Simulation summary

PBE run on trigonal lead zinc sulfide (PbZn5S6) [P3m1] finished: volumetric mass density = 4.541 g/cc, average nearest-neighbor distance = 2.395 angstrom, lattice parameter along the a axis = 3.889 angstrom, length of lattice vector c = 20.28 angstrom, avg. NN distance at the Pb site (4 neighbors) = 2.826 angstrom
PBE run on cubic BaZrO3 [Pm-3m], (110) biaxial strain, ε = +0.8% finished: volumetric mass density = 6.011 g/cc, average nearest-neighbor distance = 2.291 angstrom, shortest Zr nearest-neighbour distance = 2.117 angstrom, distance from Zr to its farthest first-shell neighbor = 2.131 angstrom, out-of-plane strain normal to (110) = -0.533 %; vs observed: unstrained BaZrO3 (cubic perovskite, Pm-3m): density 6.23 g/cm³ (theoretical density)